Computed values

lithium barium aluminum sulfide LiBa2AlS4 [P2_1/m], electrons in the conduction band by r2SCAN with spin–orbit coupling → largest ratio of power factor to scattering time at 300 K 3.3 ×10¹⁰ W/(m K² s), largest ratio of power factor to scattering time at 600 K 9.2 ×10¹⁰ W/(m K² s), largest ratio of power factor to scattering time at 900 K 17 ×10¹⁰ W/(m K² s)
orthorhombic K3SbS4, electrons in the conduction band by r2SCAN with spin–orbit coupling → largest ratio of power factor to scattering time at 300 K 5.9 ×10¹⁰ W/(m K² s), largest ratio of power factor to scattering time at 600 K 9.0 ×10¹⁰ W/(m K² s), largest ratio of power factor to scattering time at 900 K 8.2 ×10¹⁰ W/(m K² s)
ZnCuAgGeTe4 [I-4], electrons in the conduction band by r2SCAN with spin–orbit coupling (remark: The undoped crystal's own electrons and holes change the coefficient by 10 μV/K or more up to 10²⁰ per cm³ at 300 K, up to 10²⁰ at 600 K and up to 10²⁰ at 900 K, and the second set's often at heavier doping and lower temperature too. Those values hang on the overlap, and on giving electrons and holes the same relaxation time. r2SCAN can close a real gap. HSE06 gives these bands a gap of 0.19 eV) → largest ratio of power factor to scattering time at 300 K 2.8 ×10¹⁰ W/(m K² s), largest ratio of power factor to scattering time at 600 K 11 ×10¹⁰ W/(m K² s), largest ratio of power factor to scattering time at 900 K 20 ×10¹⁰ W/(m K² s)
Pd2Ni2TiZrHfAs4 [Pm], electrons in the conduction band by r2SCAN with spin–orbit coupling (remark: The undoped crystal's own electrons and holes change the coefficient by 10 μV/K or more up to 10²⁰ per cm³ at 300 K, up to 10²¹ at 600 K and up to 10²¹ at 900 K, and the second set's often at heavier doping and lower temperature too. Those values hang on the overlap, and on giving electrons and holes the same relaxation time. r2SCAN can close a real gap. HSE06 gives these bands no gap) → largest ratio of power factor to scattering time at 300 K 9.3 ×10¹⁰ W/(m K² s), largest ratio of power factor to scattering time at 600 K 11 ×10¹⁰ W/(m K² s), largest ratio of power factor to scattering time at 900 K 6.2 ×10¹⁰ W/(m K² s)
double perovskite SmBa2SbO6, electrons in the conduction band by r2SCAN with spin–orbit coupling → highest power factor normalised by the relaxation time at 300 K with a Seebeck coefficient of magnitude no less than 100 microvolts per K 4.9 ×10¹⁰ W/(m K² s), highest power factor normalised by the relaxation time at 600 K with a Seebeck coefficient of magnitude no less than 100 microvolts per K 32 ×10¹⁰ W/(m K² s)
Al2BaTe2Se2 [Cccm], valence-band holes by r2SCAN with spin–orbit coupling → largest ratio of power factor to scattering time at 300 K 7.3 ×10¹⁰ W/(m K² s), largest ratio of power factor to scattering time at 600 K 16 ×10¹⁰ W/(m K² s), largest ratio of power factor to scattering time at 900 K 23 ×10¹⁰ W/(m K² s)
magnesium mercury telluride MgHg2Te3 [Cmc2_1], electrons in the conduction band by r2SCAN with spin–orbit coupling (remark: The undoped crystal's own electrons and holes change the coefficient by 10 μV/K or more up to 10¹⁸ per cm³ at 900 K, and the second set's often at heavier doping and lower temperature too. Those values hang on the gap, and on giving electrons and holes the same relaxation time. r2SCAN usually makes a gap too narrow. HSE06 gives these bands a gap of 0.83 eV) → largest ratio of power factor to scattering time at 300 K 0.99 ×10¹⁰ W/(m K² s), largest ratio of power factor to scattering time at 600 K 2.7 ×10¹⁰ W/(m K² s), largest ratio of power factor to scattering time at 900 K 5.0 ×10¹⁰ W/(m K² s)
dysprosium aluminum oxide DyAlO3 [Pnma], valence-band holes by HSE → largest ratio of power factor to scattering time at 300 K 21 ×10¹⁰ W/(m K² s), largest ratio of power factor to scattering time at 600 K 36 ×10¹⁰ W/(m K² s), largest ratio of power factor to scattering time at 900 K 39 ×10¹⁰ W/(m K² s)